Calculated properties

1. (0001) apatite-type Ba5P3O12F surface, terminated by half a plane of Ba over 3 O: r2SCAN perpendicular relaxation of the outermost barium atoms away from the slab's central plane -0.16 Å
2. Ge0.867Mg0.133Te [R3m], random solid solution: HSE06 calculated Eg^SOC 1.00 eV, calculated direct band gap 1.23 eV, calculated bowing constant of the band gap 0.96 eV